Simulation summary

[r²SCAN+rVV10] calcium telluride CaTe₂ (space group Pnnm): formation energy per atom = -1.2 eV/atom
[r2SCAN] ZrCuSiAs-type LaZnAsO (space group P4/nmm): formation energy per atom = -2.1 eV/atom